Calculations on LiFeO2 (Fd-3m, #227) (transition: Curie) with r²SCAN+U yield a magnetic energy difference E_disordered − E_ordered of 15 meV per spin, a local magnetic moment ratio m_disordered/m_ordered of 100 % and a pressure change on spin disordering of -0.5 GPa.